Calculated properties

seventh transition state in the aqueous cleavage of the Si-N bond of Si(NH2)2F-N(SiH3)2 (a cluster model of silicon nitride) by water (helped by NH3), 3 further explicit waters, etchant at 1 mol/L, associative path; at this point: H transfer by ωB97M-V/SMD//B3LYP-D4 → Si-N Wiberg bond order (bond to the leaving group) 0.39, intrinsic atomic orbital charge on the central Si 1.79 e, intrinsic atomic orbital charge on the leaving N -1.09 e
first intermediate (INT1) in the aqueous reaction of H3PO4 with SiF3-N(SiH3)2 (silicon nitride cluster model, Si-N scission), 2 further explicit waters, etchant at 1 mol/L, associative path; at this point: adduct by ωB97M-V/SMD//B3LYP-D4 → Si-N Wiberg bond order (bond to the leaving group) 0.76, intrinsic atomic orbital charge on the central Si 1.98 e, intrinsic atomic orbital charge on the leaving N -1.33 e, Si-O Wiberg bond order (new bond) 0.54
Si(NH2)2(OH)-NHSiH3 cluster (model of silicon nitride) at the second transition state of aqueous Si-N cleavage by F⁻, 4 further explicit waters, etchant at 1 mol/L, associative path; at this point: H transfer by ωB97M-V/SMD//B3LYP-D4 → Si-N Wiberg bond order (bond to the leaving group) 0.47, intrinsic atomic orbital charge on the central Si 1.80 e, intrinsic atomic orbital charge on the leaving N -1.04 e
aqueous-phase intermediate of Si-N bond breaking in cluster Si(OH)3-NH2 (Si3N4 model) by HF, 1 further explicit water, etchant at 1 mol/L, associative path; at this point: adduct by ωB97M-V/SMD//B3LYP-D4 → Si-N Wiberg bond order (bond to the leaving group) 0.42, intrinsic atomic orbital charge on the central Si 1.92 e, intrinsic atomic orbital charge on the leaving N -0.77 e, Si-F Wiberg bond order (new bond) 0.52